Simulation summary

- TiZnIn2 (P4/mmm): HSE06 near-Fermi-level density of states (DOS, window half-width ≈ 0.2 eV) 0.270 states/eV per atom, avg. Fermi velocity v<sub>F</sub> 7.180 10⁵ m/s
- ZrPtPd2 (P4/mmm): SCAN near-Fermi-level density of states (DOS, window half-width ≈ 0.2 eV) 0.233 states/eV per atom, avg. Fermi velocity v<sub>F</sub> 3.251 10⁵ m/s
- TiRh4Al3 (P4/mmm): r2SCAN near-Fermi-level density of states (DOS, window half-width ≈ 0.2 eV) 0.490 states/eV per atom
- ZrC (P6/mmm), on the lattice of ZrO: LDA near-Fermi-level density of states (DOS, window half-width ≈ 0.2 eV) 0.602 states/eV per atom
- ScSbTe (#129): r2SCAN near-Fermi-level density of states (DOS, window half-width ≈ 0.2 eV) 0.470 states/eV per atom, direction-averaged Drude plasma frequency 4.800 eV, unscreened plasma energy in the basal plane 5.763 eV, unscreened plasma frequency along c 1.642 eV, ρ<sub>0λ</sub> averaged over transport directions 16.37 10⁻¹⁶ Ω m², basal-plane ρλ 11.50 10⁻¹⁶ Ω m²
- ScCuSn (#186): MS2 near-Fermi-level density of states (DOS, window half-width ≈ 0.2 eV) 0.186 states/eV per atom
- HfSb<sub>2</sub> (#129): r2SCAN+rVV10+SOC near-Fermi-level density of states (DOS, window half-width ≈ 0.2 eV) 0.338 states/eV per atom
- LaMo<sub>2</sub>Si<sub>2</sub>C (#123): OFR2 near-Fermi-level density of states (DOS, window half-width ≈ 0.2 eV) 0.480 states/eV per atom
- Ca<sub>4</sub>Cu<sub>3</sub>AuGa<sub>2</sub> (#8), ε<sub>biax</sub> = -1% in the (001) plane: rev-vdW-DF2 near-Fermi-level density of states (DOS, window half-width ≈ 0.2 eV) 0.516 states/eV per atom
- TaO<sub>2</sub> (#164): r2SCAN+D3(BJ) near-Fermi-level density of states (DOS, window half-width ≈ 0.2 eV) 0.711 states/eV per atom, avg. Fermi velocity v<sub>F</sub> 3.074 10⁵ m/s
- Sc<sub>2</sub>IrCu (#225): PBEsol near-Fermi-level density of states (DOS, window half-width ≈ 0.2 eV) 0.590 states/eV per atom, avg. Fermi velocity v<sub>F</sub> 4.833 10⁵ m/s, direction-averaged Drude plasma frequency 4.888 eV, ρ<sub>0λ</sub> averaged over transport directions 10.93 10⁻¹⁶ Ω m²
- WPt<sub>2</sub>Cu (#123), ε<sub>biax</sub> = +0.75% in the (100) plane: TM near-Fermi-level density of states (DOS, window half-width ≈ 0.2 eV) 0.467 states/eV per atom, avg. Fermi velocity v<sub>F</sub> 5.519 10⁵ m/s, energy relative to the unstrained structure 1.678 meV atom⁻¹, average of the two in-plane principal stresses (tension taken as positive) 3.399 GPa
- Nb<sub>4</sub>Pd (#69): r2SCAN near-Fermi-level density of states (DOS, window half-width ≈ 0.2 eV) 1.007 states/eV per atom
- YRu<sub>2</sub>GeAs (#107): SG4 near-Fermi-level density of states (DOS, window half-width ≈ 0.2 eV) 0.365 states/eV per atom
- ZrRuAl (#63): vdW-DF2 near-Fermi-level density of states (DOS, window half-width ≈ 0.2 eV) 0.598 states/eV per atom
- BaZnGa<sub>2</sub>Ge (#119): BEEF-vdW near-Fermi-level density of states (DOS, window half-width ≈ 0.2 eV) 0.384 states/eV per atom